{"compound": "trigonal CdSb2O6", "space_group": "P-31m, #162", "method": "an optimally tuned hybrid (PBE-based)", "tuned share of exact exchange at short range [%]": 25.3, "spread of the Wannier function that it's tuned on [Å²]": 0.86}